Calculated properties

An In atom (with a share of the trapped electrons; neighbours O at 2.10, 2.14, 2.17 and 2.18 Å; nearest metal Zn at 2.79 Å; 4.47 Å from the defect) at interstitial H (charge -1; as a hydroxyl; nearest metals Zn at 2.3 Å, Zn at 2.3 Å, In at 2.5 Å, Zn at 2.6 Å and Zn at 2.6 Å) in amorphous oxide of In and Zn in the atomic ratio 1:5 was studied in DFT-r2SCAN (remark: a learned potential made the glass; it may ionize in a larger cell; metals trap two of the electrons, and in HSE06 such forms are almost never as stable as charge +1; includes a lasting rearrangement of the glass), where its gain of s electrons in the atom's sphere (relative to the same atom without the defect) equals 0.10. Within DFT-r2SCAN, interstitial Zr (Zrᵢ) in monoclinic zirconia in P2₁/c, no. 14 (lowest-energy configuration for each charge state) (remark: a doubtful state; not checked against measurements) is found to have a relaxation volume (charge +4, Fermi level at the valence band top) of 20.4 Å³, a relaxation volume (charge +4, Fermi level at the conduction band bottom) of 20.9 Å³, a slope of the formation energy with tensile biaxial strain in the (001) plane (charge +4, Fermi level at the valence band top) of -203 meV/% and a slope of the formation energy with tensile strain under uniaxial stress along [100] (charge +4, Fermi level at the valence band top) of -12 meV/%. A substitutional Cu impurity at the Si site (CuSi) in orthorhombic titanium monosilicide in Pnma, no. 62 was studied in LAK + defect scattering theory (remark: not checked against measurements; only the initial slope, as a whole at.% may add far less; may not be converged with the cell's size), where its residual resistivity in the dilute limit (averaged over directions) equals 58.5 μΩ cm per at.%. The reaction Si-H* + MoCl5 → Si-Cl* + MoHCl4 on (101)-oriented α-cristobalite SiO₂ with surface Si–H species at an areal density of 4.9 nm⁻² (1.63 nm² surface unit cell) was studied in HSE06-D3(BJ)//r2SCAN+rVV10 with a ωB97M-V cluster correction (remark: r2SCAN+rVV10 missed its lab check on barriers), where its transition-state energy (relative to the separated reactants) equals 0.18 eV. Within DFT-r2SCAN, an O atom (bonded to 1 In, 1 Ga and 1 Zn; 1.78 Å from the defect) at interstitial H (charge +1; as a hydroxyl; nearest metals Zn at 2.3 Å, Ga at 2.4 Å, Zn at 2.8 Å, In at 3.0 Å and Ga at 3.1 Å) in InGaZnO₄ in the amorphous phase (remark: not checked against measurements; a learned potential made the glass; the structure isn't a minimum in HSE06; includes a lasting rearrangement of the glass; without the cell's charged background, about 0.2 eV higher per unit of positive charge; with the core hole its sign may differ) is found to have an initial-state O 1s binding-energy shift (relative to its element's mean in the defect-free film) of 0.36 eV and an initial-state O 1s binding-energy shift (relative to the same atom without the defect) of 0.34 eV. An F atom (bonded to Al of the surface) of reacted CF2 (split into CF (on Al) and F (on Al)) on bare Al(111) slab (surface coverage 0.91 nm⁻²) was studied in PBEsol ΔSCF on r2SCAN+rVV10 geometries (remark: not checked against measurements; other products may be lower), where its core-level F 1s binding-energy shift (relative to F bonded to C in gaseous CF2, after adding the adsorbate-free surface's work function) equals -7.54 eV. Within RPBE//rev-vdW-DF2, CH₃C(C)CH₂(ads) → CH₃C(C)CH(ads) + H(ads) on the Ru(0001) surface is found to have an activation barrier from the adsorbed reactant of 0.36 eV. Within r2SCAN (VASP), beryllium on a gallium site at an antiphase domain boundary lying on (110) in cubic gallium phosphide in F4̄3m, no. 216 (after in-plane rigid-body translation from the ideal configuration, in the -1 charge state) (remark: not checked against measurements) is found to have a segregation energy (on the site nearest the fault plane, negative if bound) of 0.302 eV and a segregation energy (on the lowest site near the fault, negative if bound) of -0.006 eV. Within r2SCAN+rVV10 with PBEsol's Born charges and ε∞, perovskite PrScO3 (stress-free, space group Pnma, pseudocubic axes a ≤ b ≤ c, single domain at 0 K and fixed strain) is found to have a lowest principal static permittivity of 22.6, a middle principal static permittivity of 23.8 and a highest principal static permittivity of 25.9. Within DLPNO-CCSD(T)/CBS//B3LYP-D4 plus ωB97M-V/SMD solvation, Si–H bond cleavage in the silicon cluster model Si(SiH₃)₃-H by NH₂O⁻ in aqueous solution (with 3 extra explicit water molecules and 1 M etchant, via an associative route) (remark: this method missed its lab check) is found to have a Gibbs energy barrier at 25 °C (largest rise from the reactants or any minimum reached first) of 90.4 kJ/mol and a log10 of the Eyring rate per bond in s⁻¹ (25 °C, 1 mol/L of etchant) of -3.0. Within DLPNO-CCSD(T)/CBS//B3LYP-D4 plus ωB97M-V/SMD solvation with no outer waters and a literature proton hydration energy, the aqueous equilibrium [ZnCl2(H2O)2] ⇌ [ZnCl2(OH)(H2O)]⁻ + H⁺ (remark: the same calculation in ωB97M-V/SMD missed its lab check; the method's mean absolute error on like measurements is 4.4 log units) is found to have a pKa at 25 °C of 9.3. cleavage by H₃PO₄ in water of the Si–N bond of a corner SiF-NH unit in the silicon nitride cage cluster Si₄(NH)₆ with its remaining corners capped by H (with 3 extra explicit water molecules and 1 M etchant, via an associative route) was studied in ωB97M-V/C-PCM//B3LYP-D4 (remark: this method missed its lab check; the change with temperature is unreliable; ωB97M-V's Si-N barriers are far below those from measured etch rates), where its log10 of the Eyring rate per bond in s⁻¹ (80 °C, 1 mol/L of etchant) equals 6.1 and its log10 of the Eyring rate per bond in s⁻¹ (160 °C, 1 mol/L of etchant) equals 5.6.